[HSE06 on r2SCAN geometries] amorphous In-Ga-Zn oxide (In:Ga:Zn = 3:2:1), Ga atom (neighbours O at 1.81, 1.82 and 1.85 Å; nearest metal Zn at 2.99 Å; 1.72 Å from the defect) at an O vacancy with one H 3.3 Å away (charge 0; as H on metal; the missing O was bonded to 1 Ga and 3 Zn; the metals nearest to the vacant site are Ga at 1.7 Å, In at 1.9 Å, Zn at 2.2 Å, Ga at 3.3 Å and In at 3.8 Å) (remark: not checked against measurements; a learned potential made the glass; this method's Ga and In couplings were 30 to 70% too small in two measured radicals; the isotropic part lacks core polarization; this form is never the stable one in HSE06): isotropic ⁶⁹Ga hyperfine coupling = 788 MHz, principal ⁶⁹Ga hyperfine value (smallest in size) = 738 MHz, principal ⁶⁹Ga hyperfine value (middle in size) = 740 MHz, principal ⁶⁹Ga hyperfine value (largest in size) = 884 MHz
[LAK on r2SCAN geometries] low-density amorphous InGaZnO4 (4.75 g/cm³), Ga atom (neighbours O at 1.88, 1.90 and 1.92 Å; nearest metal Ga at 2.81 Å; 1.78 Å from the defect) with the most spin in its sphere at an O vacancy with two H 3.0 Å away (charge +1; as H2; the missing O was bonded to 1 Ga and 2 Zn; the metals nearest to the vacant site are Ga at 1.8 Å, Zn at 2.6 Å, Zn at 2.8 Å, In at 3.1 Å and Ga at 3.7 Å) (remark: not checked against measurements; a learned potential made the glass; the structure isn't a minimum in HSE06; the isotropic part lacks core polarization; this form is never the stable one in HSE06): isotropic ⁶⁹Ga hyperfine coupling = 3029 MHz, principal ⁶⁹Ga hyperfine value (smallest in size) = 2953 MHz, principal ⁶⁹Ga hyperfine value (middle in size) = 2955 MHz, principal ⁶⁹Ga hyperfine value (largest in size) = 3180 MHz
[HSE06 on r2SCAN geometries] amorphous ternary oxide containing gallium and zinc in a mole ratio of 1 to 2, Ga atom (neighbours O at 1.88, 1.91, 1.91, 1.98 and 2.01 Å; nearest metal Zn at 2.83 Å; 4.62 Å from the defect) at an O vacancy (charge +1; the missing O was bonded to 3 Ga and 1 Zn; nearest metals Ga at 1.7 Å, Ga at 1.9 Å, Ga at 2.3 Å, Zn at 2.4 Å and Ga at 3.1 Å) (remark: not checked against measurements; a learned potential made the glass; this method's Ga and In couplings were 30 to 70% too small in two measured radicals; the isotropic part lacks core polarization; this form is never the stable one in HSE06): isotropic ⁶⁹Ga hyperfine coupling = 38.8 MHz, principal ⁶⁹Ga hyperfine value (smallest in size) = 35.6 MHz, principal ⁶⁹Ga hyperfine value (middle in size) = 36.4 MHz, principal ⁶⁹Ga hyperfine value (largest in size) = 44.4 MHz
[LAK on r2SCAN geometries] amorphous ternary oxide containing gallium and zinc in a mole ratio of 2 to 1, Ga atom (neighbours O at 1.82, 1.82, 1.84 and 1.97 Å; nearest metal Zn at 3.06 Å; 5.07 Å from the defect) at an O vacancy holding one H (charge 0; as H on metal; the missing O was bonded to 2 Ga and 1 Zn; nearest metals Ga at 1.8 Å, Zn at 2.0 Å, Ga at 2.4 Å, Ga at 2.6 Å and Zn at 3.2 Å) (remark: not checked against measurements; a learned potential made the glass; it may ionize in a larger cell; the isotropic part lacks core polarization; this form is never the stable one in HSE06): isotropic ⁶⁹Ga hyperfine coupling = 114 MHz, principal ⁶⁹Ga hyperfine value (smallest in size) = 111 MHz, principal ⁶⁹Ga hyperfine value (middle in size) = 112 MHz, principal ⁶⁹Ga hyperfine value (largest in size) = 121 MHz
[LAK on r2SCAN geometries] Ga2O3 in the amorphous phase, Ga atom (neighbours O at 1.79, 1.86, 1.90 and 1.91 Å; nearest metal Ga at 3.10 Å; 6.5 Å from the defect) at an O vacancy holding one H (charge 0; as H on metal; the missing O was bonded to 3 Ga; nearest metals Ga at 1.5 Å, Ga at 2.0 Å, Ga at 3.0 Å, Ga at 3.2 Å and Ga at 3.3 Å) (remark: not checked against measurements; a learned potential made the glass; the isotropic part lacks core polarization; this form is never the stable one in HSE06): isotropic ⁶⁹Ga hyperfine coupling = 179 MHz, principal ⁶⁹Ga hyperfine value (smallest in size) = 172 MHz, principal ⁶⁹Ga hyperfine value (middle in size) = 172 MHz, principal ⁶⁹Ga hyperfine value (largest in size) = 192 MHz